Within PBEsol ΔSCF on r²SCAN+rVV10 geometries, an O atom (in O3; bonded to 2 O) of reacted O3 (turned into CH3O3 (with CH3 from the slab, on Si)) on a-SiO2 terminated by OSi(CH3)3 (2.1 nm⁻²) and OH (2.1 nm⁻²) (coverage 0.69 per nm²) (remark: not checked against measurements; one small patch, and a learned potential made the glass; the surface is metastable, as it has a lower form; other products may be lower; less sure, as electrons probably drifted into a level that the hole pulls down) is found to have an O 1s core-level shift relative to O bonded to 2 O in gas-phase O3 of -7.64 eV.